Simulation summary

| Compound | Space group | System | Functional | Remark | Result |
|---|---|---|---|---|---|
| Ba3Ga2Al3 | P63/mmc, hexagonal | - | LDA | - | average DOS within approximately ±0.4 eV of the Fermi level 0.493 states/eV per atom |
| Sc4PdNi2Cu | R-3m, rhombohedral | neutral V_Pd defect, 32 atoms per supercell | HSE03 | - | average DOS within approximately ±0.4 eV of the Fermi level 0.584 states/eV per atom |
| pyrochlore Mn2Sb2O7 | - | - | OFR2 | not the ground state | average DOS within approximately ±0.4 eV of the Fermi level 0.156 states/eV per atom; spin polarization near the Fermi level 91.73 %; largest on-site spin moment 4.544 μ_B |
| D022 TaPd3 | I4/mmm, tetragonal | Re_Pd defect (site 2 of 2), doped with 16.7% rhenium | r2SCAN-L | - | average DOS within approximately ±0.4 eV of the Fermi level 0.805 states/eV per atom |
| ordered Hf0.5Zr1.5AlC | P3m1, trigonal | Ge_C defect (next to 6 Zr), substitution level 1/8 | HSE06 | - | average DOS within approximately ±0.4 eV of the Fermi level 0.294 states/eV per atom |
| Pd5SnSe | P4/mmm, tetragonal | neutral V_Pd defect (12-fold site), 28 atoms per supercell | PBEsol | - | average DOS within approximately ±0.4 eV of the Fermi level 0.585 states/eV per atom |
| TaCoAl2 | P4/mmm | neutral Al-on-Co antisite, 32-atom cell | optB88-vdW | - | average DOS within approximately ±0.4 eV of the Fermi level 0.443 states/eV per atom; spin polarization near the Fermi level 0.95 %; net spin magnetisation per cell 0.644 μ_B; largest on-site spin moment 0.157 μ_B |
| Ba2Au3Si | Pmm2, orthorhombic | neutral V_Si defect, 24 atoms per supercell | HSE06 | - | average DOS within approximately ±0.4 eV of the Fermi level 0.422 states/eV per atom |
| Sr3HfAl2O9 | P-3m1, trigonal | Ga_Al defect, doped with 25% gallium | HSE06 | - | average DOS within approximately ±0.4 eV of the Fermi level 0.425 states/eV per atom |
| SnMoS2Se2 | P1, triclinic | Sb_S defect (site 1 of 4), substitution level 1/12 | HSE06 | - | average DOS within approximately ±0.4 eV of the Fermi level 0.189 states/eV per atom |
| Zr3IrRhAuZn3 | P3, trigonal | neutral V_Zn defect, 27 atoms per supercell | r2SCAN | - | average DOS within approximately ±0.4 eV of the Fermi level 0.577 states/eV per atom |
| Mn2B | I4/mcm, tetragonal | - | r2SCAN-L | - | average DOS within approximately ±0.4 eV of the Fermi level 0.996 states/eV per atom |
| Ti2Sn | I4/mmm, tetragonal | - | AM05 | - | average DOS within approximately ±0.4 eV of the Fermi level 1.034 states/eV per atom |
| MnCo2CuN | P2/m | Cr substituting for Cu, 1 in 6 | HSE06 | - | average DOS within approximately ±0.4 eV of the Fermi level 0.153 states/eV per atom; spin polarization near the Fermi level -24.25 %; net spin magnetisation per cell 47.66 μ_B; largest on-site spin moment 3.922 μ_B |
| ordered Hf0.75Ti0.25Se1.25Te0.75 | P3m1, trigonal | Cl_Se defect (site 5 of 5), doped with 20% chlorine | v2-sregTM | - | average DOS within approximately ±0.4 eV of the Fermi level 0.417 states/eV per atom |
| ordered Ti5Ge1.5Si1.5 | Amm2, orthorhombic | As_Si defect (site 2 of 2), substitution level 1/6 | HSE06 | - | average DOS within approximately ±0.4 eV of the Fermi level 0.437 states/eV per atom |
| Au4Sn3 | I-43d, cubic | - | PBEsol+D3(BJ) | - | average DOS within approximately ±0.4 eV of the Fermi level 0.364 states/eV per atom |
| PdAu4Al | Amm2, orthorhombic | Ag_Pd defect, substitution level 1/6 | r2SCAN-L | - | average DOS within approximately ±0.4 eV of the Fermi level 0.333 states/eV per atom |
| SrMg4Ga2 | Cmmm, orthorhombic | neutral B_i defect, 42 atoms per supercell | AM05 | - | average DOS within approximately ±0.4 eV of the Fermi level 0.406 states/eV per atom |
| RhNi5In3Sn3 | Pmm2, orthorhombic | neutral V_In defect (next to 3 In and 6 Ni), 24 atoms per supercell | r2SCAN+rVV10 | - | average DOS within approximately ±0.4 eV of the Fermi level 0.509 states/eV per atom |
| Nb3Au2 | I4/mmm, tetragonal | vanadium incorporated on the niobium sublattice (next to 2 Au and 12 Nb), substitution level 1/15 | PBEsol | - | average DOS within approximately ±0.4 eV of the Fermi level 0.666 states/eV per atom |
| Cu2BiO4 | C2/c | - | AM05 | - | average DOS within approximately ±0.4 eV of the Fermi level 0.476 states/eV per atom; spin polarization near the Fermi level 1.50 %; largest on-site spin moment 0.022 μ_B |
| CrMo3C2N2 | P3m1 | neutral Mo vacancy (next to 6 C), 32-atom cell | LAK | - | average DOS within approximately ±0.4 eV of the Fermi level 0.283 states/eV per atom |
| FeCoNi10 | C2/m, monoclinic | - | r2SCAN | doubtful: two programs disagree under PBEsol | average DOS within approximately ±0.4 eV of the Fermi level 0.953 states/eV per atom; spin polarization near the Fermi level -71.34 %; largest on-site spin moment 3.123 μ_B; ΔH_mix relative to CoNi5 (Cmmm) and FeNi5 (Cmmm) 0.435 meV/atom |
| NiAg2CuIr3 | Cm, monoclinic | - | HSE06 | - | average DOS within approximately ±0.4 eV of the Fermi level 0.610 states/eV per atom; ΔH_mix relative to NiAg2Cu4 (Cm) and NiAg2Ir4 (Cm) 34.05 meV/atom |
| La5GeSe4 | I4/m, tetragonal | neutral H_i defect, 30 atoms per supercell | PBEsol | - | average DOS within approximately ±0.4 eV of the Fermi level 0.467 states/eV per atom |